First-principles data

interstitial F beneath the Si-terminated C49-TiSi2(021) surface, axes a < c < b, the most weakly bound atom of an adsorbed layer of 9.8 F atoms/nm² (8 per cell), with the others left on the surface, most stable site up to 2.37 Å deep
functional: rev-vdW-DF2
remark: this method missed its lab check on pure metals; the real surface would probably be partly covered by its own adatoms; a host atom moved far off its site; metastable, as a structure with a displaced host atom lies lower
energy referenced to fluorine adsorbed on the surface: 3.25 eV